Simulation summary

1T-niobium diselenide [P-3m1], +3% shear deformation between [0001] and [11-20] by TM -> electronic DOS in a window of about ±0.2 eV centered on the Fermi energy 0.606 states/eV per atom, ⟨v_F⟩ 4.540 10⁵ m/s
LaAu2Cd2 [I4/mmm], fixed LaAu2Zn2 cell by AM05 -> electronic DOS in a window of about ±0.2 eV centered on the Fermi energy 0.488 states/eV per atom